Simulation summary

Compound & Symmetry & System & Method & Redshift of the first nitrogen K-edge peak from the conduction band onset by the Bethe-Salpeter equation [eV] & X-ray linear dichroism (XLD) at the nitrogen K edge [Mb] \\
\hline
Al10 Mg1 N2 O19 & C2/m & element: N & BSE on r2SCAN & 5.5 & 22.48 \\